Simulation summary

[r²SCAN with HSE06 band edges] Lu2Ti4O11 (space group C2/c), oxygen-site vacancy, site 8f at 0.13 0.2 0.95, in the growth that favours it most (remark: further charges may be stable): formation energy ΔE_f with the Fermi level at the center of the bandgap = -0.57 eV
[DFT (r2SCAN)] Sc9Te2 (space group Cmc21): average volume per atom = 24 Å3/atom
[DFT (r2SCAN)] Ba2TaN3(010) (space group C2/c), 2 Ba termination above 2 N, 2 Ba and 2 N: outward relaxation of surface Ba atoms relative to the slab center = -0.12 Å
[DFT (r2SCAN)] 2H-WS2, oxygen on the sulfur site paired with oxygen on the sulfur site: relative energy of the most stable configuration found at 4.44 Å separation (q = 0, closest pair set to zero) = 0.23 eV, relative energy of the most stable configuration found at 4.74 Å separation (q = 0, closest pair set to zero) = 0.20 eV